Calculated properties

[GGA-PBEsol] C2Cs2Pt (P-3m1, No. 164): VRH shear modulus G = 15.95 GPa, Young's modulus (Voigt–Reuss–Hill average) = 42.00 GPa, elastic constant C11 = 36.26 GPa, elastic constant C12 = 19.43 GPa, elastic constant C13 = 10.39 GPa